DFT results

According to r2SCAN+rVV10, the reaction SnCl4 → SnCl3* + Cl* (opening one of the surface's Si-Si bonds) on H-passivated Si(110) with a single H bonded to every outermost Si atom (1.25 nm² periodic slab model) has a bond distance of the new Sn-Si bond in the final state of 2.61 Å and a bond distance of the new Cl-Si bond in the final state of 2.09 Å.